Computed values

Formula & Symmetry & System & Method & Remark & Result \\
\hline
monoclinic HfO₂ & - & pair made of a vacancy on the oxygen sublattice and interstitial hydrogen, on the O site with 3 Hf neighbours at a mean 2.08 Å, net spin 1 μB at charge 0 and 0 μB at charge -1, in a metastable form at charge -1 & HSE06 + one-dimensional multiphonon theory & one charge is never the lowest (negative U); one vibration describes it poorly; other routes probably dominate; such values missed their lab check badly, and real capture can be far faster & electron trapping cross-section at 300 K, direct multiphonon mechanism, trap charge 0 before capture 1.4e-17 cm²; electron trapping cross-section at 150 K, direct multiphonon mechanism, trap charge 0 before capture 7.8e-19 cm²; electron trapping cross-section at 450 K, direct multiphonon mechanism, trap charge 0 before capture 3.5e-17 cm²; direct multiphonon electron capture coefficient at 300 K for the defect in charge state 0 1.3e-10 cm³/s; apparent activation energy for thermally activated electron capture, from σ_n(T) near 300 K, capture at charge 0 0.07 eV \\
3C-SiC & F-43m & Mn on Si's site, net spin 4 μB at charge -1 and 5 μB at charge -2 & r2SCAN + one-dimensional multiphonon theory with HSE06 coupling & one charge would lose its carrier to a band; from an extrapolated curve; other routes probably dominate; such values missed their lab check badly, and real capture can be far faster & σ_p(T = 300 K) for direct multiphonon capture of a hole at a defect of charge -2 1.3e-24 cm² \\
wurtzite AlN & P63mc & Sc on Al's site next to a vacancy of Al, net spin 2 μB at charge -1 and 1 μB at charge -2 & HISS + one-dimensional multiphonon theory with HSE06 coupling & from an extrapolated curve; other routes probably dominate; such values missed their lab check badly, and real capture can be far faster & σ_p(T = 300 K) for direct multiphonon capture of a hole at a defect of charge -2 2e-22 cm² \\
monoclinic ZrO₂ & P2₁/c & zirconium-site iridium, net spin 3 μB at charge +2 and 2 μB at charge +1 & HISS + one-dimensional multiphonon theory with HSE06 coupling & the spin is unsure; the host also self-traps holes; such values missed their lab check badly, and real capture can be far faster & σ_p(T = 300 K) for direct multiphonon capture of a hole at a defect of charge +1 1e-19 cm² \\
diamond cubic Si & Fd-3m & pair made of platinum at a substitutional site and interstitial carbon, net spin 0 μB at charge 0 and 1 μB at charge -1, in a metastable form at charge -1 & HSE06 + one-dimensional multiphonon theory & the same atoms are lower as another defect; the spin is unsure; other routes probably dominate; such values missed their lab check badly, and real capture can be far faster & electron trapping cross-section at 300 K, direct multiphonon mechanism, trap charge 0 before capture 4.9e-19 cm²; electron trapping cross-section at 150 K, direct multiphonon mechanism, trap charge 0 before capture 1.6e-20 cm²; electron trapping cross-section at 450 K, direct multiphonon mechanism, trap charge 0 before capture 4.8e-18 cm²; direct multiphonon electron capture coefficient at 300 K for the defect in charge state 0 1e-11 cm³/s; apparent activation energy for thermally activated electron capture, from σ_n(T) near 300 K, capture at charge 0 0.15 eV \\
wurtzite GaN & P63mc & F on N's site next to interstitial H, net spin 0 μB at charge +3 and 1 μB at charge +2 & HSE06 + one-dimensional multiphonon theory & one charge is never the lowest (negative U); the pair isn't bound at some charges; one vibration describes it poorly; the repulsion is overstated; such values missed their lab check badly, and real capture can be far faster & σ_p(T = 300 K) for direct multiphonon capture of a hole at a defect of charge +2 1.1e-24 cm²; σ_p(T = 450 K) for direct multiphonon capture of a hole at a defect of charge +2 4.6e-23 cm²; nonradiative hole capture coefficient at 300 K, direct multiphonon emission, for a centre initially in charge state +2 1.1e-17 cm³/s \\